Calculated properties

LAK ΔSCF on r²SCAN geometries run on amorphous In-Ga mixed oxide with a molar In-to-Ga ratio of 2:1, O atom (of a hydroxyl; neighbours In at 2.09 Å (which has 5 O), In at 2.12 Å (6 O); H at 0.981 Å; 0.98 Å from the defect) at an O vacancy holding two H (charge +2; as one H on metal and a hydroxyl; the missing O was bonded to 2 In and 2 Ga; nearest metals Ga at 1.9 Å, In at 2.2 Å, In at 2.3 Å, Ga at 3.3 Å and Ga at 3.5 Å) (remark: a learned potential made the glass; without the cell's charged background, about 0.2 eV higher per unit of positive charge) finished: EB(O 1s) − ⟨EB(O 1s, defect-free film)⟩ = 1.58 eV
HSE06 ΔSCF on r²SCAN geometries run on A-type La2O3, Va_O–Ge_La pair, charge -1, on the O site with 4 La at 2.37 to 2.45 Å, atom: O with 1 Ge at 2.08 Å and 5 La at 2.60 to 2.92 Å, 2.1 Å from the defect (remark: such values missed their lab check) finished: O 1s BE shift referenced to the same crystallographic site in the pristine host = 0.44 eV, O 1s binding energy minus its site-averaged value in the defect-free lattice = 0.17 eV
HSE06 ΔSCF on r²SCAN geometries run on amorphous In-Ga-Zn oxide (In:Ga:Zn = 1:2:1), O atom (of a hydroxyl; neighbours Ga at 2.09 Å (which has 5 O), In at 2.13 Å (6 O), In at 2.48 Å (5 O); H at 0.964 Å; 0.96 Å from the defect) at interstitial H (charge -1; as a hydroxyl; nearest metals Ga at 2.3 Å, Ga at 2.4 Å, In at 2.5 Å, Ga at 2.6 Å and In at 2.9 Å) (remark: a learned potential made the glass; metals trap two of the electrons, and in HSE06 such forms are almost never as stable as charge +1; includes a lasting rearrangement of the glass; without the cell's charged background, about 0.2 eV higher per unit of positive charge) finished: EB(O 1s) − ⟨EB(O 1s, defect-free film)⟩ = 0.85 eV
r²SCAN ΔSCF run on a-In–Ga–Zn–O with cation ratio In:Ga:Zn = 2:3:1, O atom (of those within 4 Å) whose 1s level changes most at an O vacancy holding one H (charge +1) (remark: not checked against measurements; a learned potential made the glass; without the cell's charged background, about 0.2 eV higher per unit of positive charge; some sites include a lasting rearrangement of the glass) finished: ΔEB(O 1s) relative to the O average in the defect-free film (mean of 24 sites) = 0.14 eV, O 1s BE shift vs. the defect-free film's O mean (lowest of 24 sites) = -0.44 eV, shift in O 1s core-electron binding energy (ΔCEBE) from the O average of the film without defects, maximum of 24 sites = 0.85 eV, mean O 1s binding-energy shift of the 3 sites coordinated by 2 Ga and 1 Zn, referenced to the mean for O in the defect-free film = 0.24 eV, mean O 1s binding-energy shift of the 3 sites coordinated by 2 In and 1 Ga, referenced to the mean for O in the defect-free film = 0.07 eV, mean O 1s binding-energy shift of the 3 sites coordinated by 2 In and 2 Ga, referenced to the mean for O in the defect-free film = 0.04 eV